gaseous NiHI, name: hydridoiodonickel / binary-encounter-Bethe (BEB) theory on Hartree-Fock orbitals with an ωB97M-V threshold (remark: not checked against measurements; Hartree-Fock's electronic state may differ from DFT's) / ionization rate constant K_iz for Maxwellian electrons at T_e = 2 eV: 5.6e-16 m³/s / ionization rate constant K_iz for Maxwellian electrons at T_e = 3 eV: 3.8e-15 m³/s / ionization rate constant K_iz for Maxwellian electrons at T_e = 5 eV: 2e-14 m³/s / ionization rate constant K_iz for Maxwellian electrons at T_e = 10 eV: 8.3e-14 m³/s
gaseous TiH, name: titanium monohydride / binary-encounter-Bethe (BEB) theory on Hartree-Fock orbitals with an ωB97M-V threshold (remark: not checked against measurements; Hartree-Fock's electronic state may differ from DFT's) / ionization rate constant K_iz for Maxwellian electrons at T_e = 2 eV: 1.3e-15 m³/s / ionization rate constant K_iz for Maxwellian electrons at T_e = 3 eV: 5.5e-15 m³/s / ionization rate constant K_iz for Maxwellian electrons at T_e = 5 eV: 2e-14 m³/s / ionization rate constant K_iz for Maxwellian electrons at T_e = 10 eV: 6.5e-14 m³/s
gaseous BH2(vinyl), name: vinylborane / binary-encounter-Bethe (BEB) theory on Hartree-Fock orbitals with an ωB97M-V threshold (remark: not checked against measurements) / ionization rate constant K_iz for Maxwellian electrons at T_e = 2 eV: 1.2e-16 m³/s / ionization rate constant K_iz for Maxwellian electrons at T_e = 3 eV: 1.2e-15 m³/s / ionization rate constant K_iz for Maxwellian electrons at T_e = 5 eV: 8.6e-15 m³/s / ionization rate constant K_iz for Maxwellian electrons at T_e = 10 eV: 4.8e-14 m³/s
gaseous Ru(MeCp)(dmpd), name: (2,4-dimethylpentadienyl)(methylcyclopentadienyl)ruthenium / binary-encounter-Bethe (BEB) theory on Hartree-Fock orbitals with an ωB97M-V threshold (remark: not checked against measurements; Hartree-Fock's electronic state may differ from DFT's) / ionization rate constant K_iz for Maxwellian electrons at T_e = 2 eV: 1.8e-15 m³/s / ionization rate constant K_iz for Maxwellian electrons at T_e = 3 eV: 1e-14 m³/s / ionization rate constant K_iz for Maxwellian electrons at T_e = 5 eV: 5.5e-14 m³/s / ionization rate constant K_iz for Maxwellian electrons at T_e = 10 eV: 2.6e-13 m³/s
gaseous Ta(OEt)4, name: tetraethoxotantalum / binary-encounter-Bethe (BEB) theory on Hartree-Fock orbitals with an ωB97M-V threshold (remark: not checked against measurements; Hartree-Fock's electronic state may differ from DFT's) / ionization rate constant K_iz for Maxwellian electrons at T_e = 2 eV: 9.3e-16 m³/s / ionization rate constant K_iz for Maxwellian electrons at T_e = 3 eV: 5.6e-15 m³/s / ionization rate constant K_iz for Maxwellian electrons at T_e = 5 eV: 3.5e-14 m³/s / ionization rate constant K_iz for Maxwellian electrons at T_e = 10 eV: 1.9e-13 m³/s
gaseous Si(nBu)F3, name: butyltrifluorosilane / binary-encounter-Bethe (BEB) theory on Hartree-Fock orbitals with an ωB97M-V threshold (remark: not checked against measurements) / ionization rate constant K_iz for Maxwellian electrons at T_e = 2 eV: 1e-16 m³/s / ionization rate constant K_iz for Maxwellian electrons at T_e = 3 eV: 1.2e-15 m³/s / ionization rate constant K_iz for Maxwellian electrons at T_e = 5 eV: 1.1e-14 m³/s / ionization rate constant K_iz for Maxwellian electrons at T_e = 10 eV: 7.6e-14 m³/s
gaseous CCl2I, name: dichloroiodomethyl radical / binary-encounter-Bethe (BEB) theory on Hartree-Fock orbitals with an ωB97M-V threshold (remark: not checked against measurements) / ionization rate constant K_iz for Maxwellian electrons at T_e = 2 eV: 4.8e-16 m³/s / ionization rate constant K_iz for Maxwellian electrons at T_e = 3 eV: 3.4e-15 m³/s / ionization rate constant K_iz for Maxwellian electrons at T_e = 5 eV: 2e-14 m³/s / ionization rate constant K_iz for Maxwellian electrons at T_e = 10 eV: 9.7e-14 m³/s
gaseous WCl5(OMe2), name: pentachloro(dimethyl ether)tungsten / binary-encounter-Bethe (BEB) theory on Hartree-Fock orbitals with an ωB97M-V threshold (remark: not checked against measurements; its ionization threshold is unsure; Hartree-Fock's electronic state may differ from DFT's) / ionization rate constant K_iz for Maxwellian electrons at T_e = 2 eV: 4.2e-16 m³/s / ionization rate constant K_iz for Maxwellian electrons at T_e = 3 eV: 3.9e-15 m³/s / ionization rate constant K_iz for Maxwellian electrons at T_e = 5 eV: 2.9e-14 m³/s / ionization rate constant K_iz for Maxwellian electrons at T_e = 10 eV: 1.7e-13 m³/s
gaseous SO(OH), name: hydroxooxosulfur / binary-encounter-Bethe (BEB) theory on Hartree-Fock orbitals with an ωB97M-V threshold (remark: not checked against measurements) / ionization rate constant K_iz for Maxwellian electrons at T_e = 2 eV: 1.1e-16 m³/s / ionization rate constant K_iz for Maxwellian electrons at T_e = 3 eV: 8.3e-16 m³/s / ionization rate constant K_iz for Maxwellian electrons at T_e = 5 eV: 5.6e-15 m³/s / ionization rate constant K_iz for Maxwellian electrons at T_e = 10 eV: 3.2e-14 m³/s
gaseous Ru(NMe2), name: (dimethylamido)ruthenium / binary-encounter-Bethe (BEB) theory on Hartree-Fock orbitals with an ωB97M-V threshold (remark: not checked against measurements; its ionization threshold is unsure; Hartree-Fock's electronic state may differ from DFT's) / ionization rate constant K_iz for Maxwellian electrons at T_e = 2 eV: 1.1e-15 m³/s / ionization rate constant K_iz for Maxwellian electrons at T_e = 3 eV: 5.9e-15 m³/s / ionization rate constant K_iz for Maxwellian electrons at T_e = 5 eV: 2.8e-14 m³/s / ionization rate constant K_iz for Maxwellian electrons at T_e = 10 eV: 1.2e-13 m³/s
gaseous AuCl(CO), name: carbonylchlorogold / binary-encounter-Bethe (BEB) theory on Hartree-Fock orbitals with an ωB97M-V threshold (remark: not checked against measurements; Hartree-Fock's electronic state may differ from DFT's) / ionization rate constant K_iz for Maxwellian electrons at T_e = 2 eV: 2.5e-16 m³/s / ionization rate constant K_iz for Maxwellian electrons at T_e = 3 eV: 2.1e-15 m³/s / ionization rate constant K_iz for Maxwellian electrons at T_e = 5 eV: 1.4e-14 m³/s / ionization rate constant K_iz for Maxwellian electrons at T_e = 10 eV: 7.3e-14 m³/s
gaseous Mo(CO)4(CNMe), name: tetracarbonyl(methyl isocyanide)molybdenum / binary-encounter-Bethe (BEB) theory on Hartree-Fock orbitals with an ωB97M-V threshold (remark: not checked against measurements; Hartree-Fock's electronic state may differ from DFT's) / ionization rate constant K_iz for Maxwellian electrons at T_e = 2 eV: 1.5e-15 m³/s / ionization rate constant K_iz for Maxwellian electrons at T_e = 3 eV: 7.5e-15 m³/s / ionization rate constant K_iz for Maxwellian electrons at T_e = 5 eV: 3.5e-14 m³/s / ionization rate constant K_iz for Maxwellian electrons at T_e = 10 eV: 1.5e-13 m³/s
gaseous WHCl3, name: trichlorohydridotungsten / binary-encounter-Bethe (BEB) theory on Hartree-Fock orbitals with an ωB97M-V threshold (remark: not checked against measurements; Hartree-Fock's electronic state may differ from DFT's) / ionization rate constant K_iz for Maxwellian electrons at T_e = 2 eV: 3.6e-16 m³/s / ionization rate constant K_iz for Maxwellian electrons at T_e = 3 eV: 2.7e-15 m³/s / ionization rate constant K_iz for Maxwellian electrons at T_e = 5 eV: 1.8e-14 m³/s / ionization rate constant K_iz for Maxwellian electrons at T_e = 10 eV: 9.7e-14 m³/s
gaseous Ir(CO)(PMe3), name: carbonyl(trimethylphosphine)iridium / binary-encounter-Bethe (BEB) theory on Hartree-Fock orbitals with an ωB97M-V threshold (remark: not checked against measurements; Hartree-Fock's electronic state may differ from DFT's) / ionization rate constant K_iz for Maxwellian electrons at T_e = 2 eV: 1.1e-15 m³/s / ionization rate constant K_iz for Maxwellian electrons at T_e = 3 eV: 6.6e-15 m³/s / ionization rate constant K_iz for Maxwellian electrons at T_e = 5 eV: 3.4e-14 m³/s / ionization rate constant K_iz for Maxwellian electrons at T_e = 10 eV: 1.6e-13 m³/s
gaseous Al(CF3)2, name: bis(trifluoromethyl)aluminium / binary-encounter-Bethe (BEB) theory on Hartree-Fock orbitals with an ωB97M-V threshold (remark: not checked against measurements) / ionization rate constant K_iz for Maxwellian electrons at T_e = 2 eV: 1.6e-16 m³/s / ionization rate constant K_iz for Maxwellian electrons at T_e = 3 eV: 1.1e-15 m³/s / ionization rate constant K_iz for Maxwellian electrons at T_e = 5 eV: 7.6e-15 m³/s / ionization rate constant K_iz for Maxwellian electrons at T_e = 10 eV: 4.8e-14 m³/s
gaseous NbO(OH), name: hydroxooxoniobium / binary-encounter-Bethe (BEB) theory on Hartree-Fock orbitals with an ωB97M-V threshold (remark: not checked against measurements; Hartree-Fock's electronic state may differ from DFT's) / ionization rate constant K_iz for Maxwellian electrons at T_e = 2 eV: 4.9e-16 m³/s / ionization rate constant K_iz for Maxwellian electrons at T_e = 3 eV: 2.7e-15 m³/s / ionization rate constant K_iz for Maxwellian electrons at T_e = 5 eV: 1.3e-14 m³/s / ionization rate constant K_iz for Maxwellian electrons at T_e = 10 eV: 5.8e-14 m³/s